First-principles data

formula  space group  case  functional  remark  surface energy [J/m²]
(010)-oriented monoclinic Y2RhSn surface  P21/m, monoclinic  5.8 Å thick film  TM  doubtful: it includes the strain energy of another functional's geometry  1.43